Compound	Symmetry	Case	Method	Result
tetragonal TaVO4	P-42_1m	spins ferromagnetic	DFT-PBEsol	unit cell dimension a 4.677 Å; lattice constant c 5.951 Å; density 7.548 g cm⁻³; ⟨dNN⟩ 1.968 Å
tetragonal TaNb2WRu2	P4mm	+1.5% biaxial strain in the (110) plane	DFT-r2SCAN	unit cell dimension a 3.190 Å; lattice constant c 9.668 Å; density 12.71 g cm⁻³; ⟨dNN⟩ 2.726 Å; shortest Ru–neighbor distance in the first coordination shell 2.707 Å; distance from ruthenium to the furthest atom in its first coordination sphere 3.272 Å